Within DFT-PBEsol, tetragonal tungsten monoboride (-2% uniaxial strain along [110]) is found to have a computed band gap of 0.0 eV. In experiments on unstrained WB (I41/amd), the band gap is 0 eV (a metal, no gap).

Within revPBE, PdInSi (I4mm) (on the lattice of AuInSi) is found to have a density of states within about 0.2 eV of the Fermi level of 0.469 states/eV per atom and a mean Fermi velocity of 8.470 10⁵ m/s.

Pt3PdGe2Si2 (Pm) was studied in DFT-PBE (remark: doubtful: it includes the strain energy of another functional's geometry), where its energy of formation equals -0.6 eV/atom.

Pb3Ti2SnO9 (Pm) was studied in MACE-MPA-0 (machine-learned potential), where its shear modulus (Hill average) equals 37.14 GPa and its Young's modulus (Hill average) equals 95.40 GPa.